Calculated properties

compound; symmetry; method; remark; result
BaGe2P2; P42mc, tetragonal; HSE06+SOC; -; undoped Seebeck coefficient (600 K) -55 μV/K
L10 TiRh; -; r2SCAN; -; Neel temperature 87 K
Pr3BiO6; R-3; HSE06; 4f levels left out; "calculated band gap with spin-orbit coupling 3.42 eV; calculated least direct gap with spin-orbit coupling 3.43 eV"
Na2PaGeTe4; P2/m, monoclinic; r2SCAN+rVV10; -; formation energy -0.85 eV/atom